[HSE06] V_O + N near the interface of a-HfO2 on a-In2O3, 2.0 Å into the amorphous HfO2 from interface 1 (remark: one site in one model; shallow levels aren't counted; the passivant doesn't stay bonded at the defect; the defect moves or rebonds away from this site; includes a wider rearrangement of the stack; a more oxidized form may be more stable): stable charge with the Fermi level at the VBM of amorphous In2O3 = 5 e, stable charge with the Fermi level at the CBM of amorphous In2O3 = 1 e